Calculated properties

single Ir atom adsorbed on Cu(110) at a biaxial strain of −3% by r2SCAN+rVV10 (remark: the adatom is metastable, as it's lower once it enters or rearranges the surface; the adatom is partly embedded, or the surface buckles under it) → energy change on exchange with a surface atom -0.315 eV